Eu2Zn4SiGe3 (Amm2) by HSE06 (remark: doubtful: it includes the strain energy of another functional's geometry) => enthalpy of mixing ΔH_mix from the I4/mmm end members EuZn2Si2 and EuZn2Ge2 -0.512 meV per atom